Simulation summary

Q: What does DFT-LDA give for Cd$_3$HgS$_3$Se (P3m1, trigonal)?
A: The B$_0$ is 64 GPa.

Task: estimate the GGA-PBE result for γ-TiAl (P4/mmm, tetragonal).
Answer: N(E) within ~0.2 eV of E$_F$ 0.908 states/eV per atom, average Fermi velocity 3.694 10⁵ m/s, G$_{VRH}$ 68.55 GPa, E$_{VRH}$ 171.2 GPa, elastic stiffness constant C$_{11}$ 194.8 GPa and elastic stiffness constant C$_{12}$ 63.42 GPa
In the lab, TiAl (γ, P4/mmm) shows a shear modulus of 70.1 GPa and a Young's modulus of 175 GPa.

Q: What does vdW-DF-cx give for In$_2$B$_3$N$_5$ (Fmm2, orthorhombic) (at 1.5 GPa)?
A: The calculated smallest direct gap is 2.361 eV.

Q: What does r²SCAN give for LiSnO$_3$ (P4mm, tetragonal)?
A: The N(E) within ~0.2 eV of E$_F$ is 0.662 states/eV per atom.

Task: estimate the SevenNet-0 (machine-learned potential) result for Ta$_2$W$_2$CN$_3$ (Imm2, orthorhombic) (+1.2% uniaxial strain along [100]).
Answer: E$_{strained}$ − E$_{unstrained}$ 1.706 meV atom⁻¹ and uniaxial stress (tension positive) 4.161 GPa

Q: What does AM05 give for YTlO$_3$ (R32, rhombohedral) (on the lattice of YInO3)?
A: The calculated smallest direct gap is 1.586 eV.

Q: What does PBE+D3(BJ) give for BP (P6$_3$/mmc, hexagonal)?
A: The density is 2.256 g/cm3, the mean nearest-neighbour distance is 1.847 Å, the cell parameter a is 3.198 Å, the c-axis lattice parameter is 6.943 Å and the minimum distance from B to any other atom is 1.847 Å.
In the lab, BP (cubic, F-43m) shows a density of 2.97 g/cm³.

Task: estimate the r²SCAN result for Sn$_2$BiTaO$_6$ (R$\bar{3}$, rhombohedral).
Answer: calculated band gap 2.21 eV

Task: estimate the MACE-MPA-0 (machine-learned potential) result for Co$_3$Pt$_3$PdZn (P4mm, tetragonal).
Answer: V/N 13.7 Å³ per atom

Q: What does SevenNet-l3i5 (machine-learned potential) give for CoPt$_3$Cu$_3$ (Imm2, orthorhombic) (+2.25% biaxial strain in the (001) plane)?
A: The V/N is 13.8 Å³ per atom.

Q: What does GGA-PBEsol give for Sc$_3$GaSi (Pm$\bar{3}$m, cubic) (remark: doubtful)?
A: The N(E) within ~0.2 eV of E$_F$ is 0.665 states/eV per atom.

Q: What does GGA-PBE give for W$_3$O$_8$ (Cmmm, orthorhombic) (-1.5% biaxial strain in the (001) plane)?
A: The first-shell W bond distance (max.) is 2.105 Å and the ε$_⊥$ (normal to the (001) plane) is 0.156 %.

Q: What does PBE+D3(BJ) give for MgCu$_2$ (I4/mmm, tetragonal) (+3% uniaxial strain along [100]) (remark: doubtful)?
A: The E$_{strained}$ − E$_{unstrained}$ is -1.171 meV atom⁻¹.

Q: What does GLLB-SC give for Pb$_4$Zr$_2$Sb$_2$O$_{13}$ (Imm2, orthorhombic) (at 9 GPa)?
A: The calculated band gap is 3.23 eV.

Task: estimate the SevenNet-0 (machine-learned potential) result for Lu$_2$GaAlO$_6$ (Cm, monoclinic).
Answer: B$_0$ 120 GPa

Q: What does GGA-PBE give for TiSi$_2$N$_4$ (I$\bar{4}$2d, tetragonal) (on the lattice of GeSi2N4)?
A: The mean nearest-neighbour distance is 1.771 Å and the mean bond length between the Ti site and its 4 nearest neighbours is 1.907 Å.